Simulation summary

formula & case & method & remark & result \\
\hline
gaseous Ir(iPr-amd) & name: (N,N'-diisopropylacetamidinato)iridium & binary-encounter-Bethe (BEB) theory on G0W0 levels//ωB97X-D3(BJ) & not checked against measurements & peak total electron-impact ionization cross section 39.1 Å²; electron energy at the peak of the ionization cross section 68 eV \\
clean Si(111)-2×2 with adatoms & band of the Si-Si stretch of SiH2 bonded to two Si (mixed with the Si-Si stretch of SiH3 bonded to Si; one mode per cell) at the reacting site after the step Si2H6(g) → Si2H5* + H* (at an adatom and the nearest rest atom (bare Si and bare Si)), 1.5 nm² cell & DFT-PBEsol & not checked against measurements; the product may have lower forms & infrared intensity (per cell, field normal to the surface) 1.3 km/mol \\
In$_{2}$O$_{3}$ in the amorphous phase & O atom (bonded to 3 In; 3.89 Å from the defect) at interstitial H (charge +1; as a hydroxyl; nearest metals In at 2.6 Å, In at 2.7 Å, In at 3.1 Å, In at 3.3 Å and In at 3.4 Å) & DFT-r2SCAN & not checked against measurements; a learned potential made the glass; includes a lasting rearrangement of the glass; without the cell's charged background, about 0.2 eV higher per unit of positive charge; with the core hole its sign may differ & initial-state O 1s binding-energy shift (relative to its element's mean in the defect-free film) -0.27 eV; initial-state O 1s binding-energy shift (relative to the same atom without the defect) -0.02 eV \\
low-cristobalite SiO$_{2}$(101) (single-silanol coverage: 4.9 nm⁻²) & band of the symmetric C-H stretch of CH2 bonded to C and Mo (one mode per cell) at the reacting site after the step O-MoCl4* + AlEt3 → O-MoEtCl3* + AlEt2Cl (earlier: MoCl5 binds at O-H and loses Cl as HCl), slab model with a cell area of 1.6 nm² & DFT-PBEsol & not checked against measurements; another conformer than in r2SCAN+rVV10; the product may have lower forms & infrared intensity (per cell, field normal to the surface) 0.2 km/mol \\
GaP & osmium at the gallium position, μ$_{tot}$(q = +1) = 0 μB, μ$_{tot}$(q = 0) = 1 μB & DFT-r2SCAN & from an extrapolated curve; such barriers missed their lab check, and real ones can be far lower & classical capture barrier from the configuration-coordinate curves (electron capture at charge +1) 1.18 eV \\
thermal ALD of nickel on Ni(111) from (η5-cyclopentadienyl)nitrosylnickel, then O$_{3}$ & doses: 10 Pa for 2 s then 100 Pa for 10 s, with 5 s purges & a mean-field microkinetic model on RPBE//rev-vdW-DF2 (worse than guessing on published processes) & this model missed its lab check; the growth of metal is probably false, as such processes give oxides; the model has no sink for the precursor's carbon, so any that stays limits growth; saturation is unsure, as dense layers rebuild the surface; no growth of Ni, with solid C favoured; that may be false, as this functional puts deposition too far uphill & net Ni growth per cycle (100 °C) 0.00 atoms/nm²; net Ni growth per cycle (200 °C) 0.070 atoms/nm² \\
reaction Rh(acac)(cod)* → Rh(cod)* + acac* on Rh(111) precovered with 10.2 Si per nm² & 1.57 nm² cell, acac: acetylacetonate, cod: 1,5-cyclooctadiene & harmonic transition-state theory on RPBE//rev-vdW-DF2 & a bond is so stretched that an adsorbate may be little more than its pieces; an adsorbed state may be short-lived; only an estimate, as no saddle converged; may be too fast, as any rise to the separated fragments isn't counted & log10 of the forward rate constant in s⁻¹ (200 °C) 10.0; log10 of the forward rate constant in s⁻¹ (300 °C) 10.4; log10 of the forward rate constant in s⁻¹ (400 °C) 10.8 \\
wurtzite GaN with Gd on 33.3% of the cation sites & (0001) film at 0% biaxial strain, one quasi-random Ga32Gd16N48 cell, uniform polarization reversal through the layered hexagonal structure & HSE06 on r2SCAN+rVV10 geometries & 4f levels left out & calculated band gap (at the transition state) 2.42 eV \\